Calculated properties

Crystal; Symmetry; Theory; Energy of mixing from RbAsO2 and CsAsO2 in the Pbcm structure [meV/atom]
ordered Cs0.25Rb0.75AsO2; Pm, no. 6; r2SCAN; 5.161